At the r2SCAN meta-GGA level, the (100) face of niobium gallium antimonide (Nb5GaSb2) in I4/mcm, #140 shows a work function of 4.2 eV. According to r2SCAN+rVV10, yttrium bismuth sulfide (Y3BiS6) in P2_1/m, #11 has a net moment of 0.0 μB/atom. According to r2SCAN+rVV10, lithium magnesium vanadium oxide (LiMgVO4) in Cmcm, #63 has a bulk modulus of 108 GPa. At the r2SCAN, with independent particles level, Heusler InZrNi2 in Fm-3m, #225 shows a film's extinction coefficient k at 365 nm of 2.26 and a film's refractive index n at 365 nm of 3.24. According to r2SCAN+U, beta-NiB4O7 has a bulk modulus of 236 GPa. According to r2SCAN meta-GGA, the (110) face of thallium tantalum sulfide (Tl3TaS4) in I-43m, #217 has a surface energy of 0.1 J/m2. At the r2SCAN meta-GGA level, the (01-11) surface of Sc3CuGa2 in P-3m1 shows a surface energy of 1.4 J/m2. At the r2SCAN+U level, rubidium barium chromium oxide (Rb2BaCr2O8) in R-3m, #166 shows a calculated height of the onset of absorption above the band gap of 0.17 eV, a birefringence at 589 nm of 0.022 and a refractive index at 589 nm of 2.14.